Crystal; Space group; Case; Functional; Remark; Isotropic ¹⁷⁷Hf hyperfine coupling a [MHz]; Axial ¹⁷⁷Hf hyperfine coupling b (A∥ = a + 2b) [MHz]
monoclinic HfO2; P21/c; interstitial Mo, charge +2, spin 1, about Ci symmetry, nucleus: Hf with 7 O at 2.03 to 2.25 Å, 3.3 Å from the atom with the most spin, mean of 2 alike; PBEsol on HSE06 geometries; "hardly checked against measurements for such a metal; the ground state is unsure; the isotropic part lacks core polarization"; 2.88; 0.15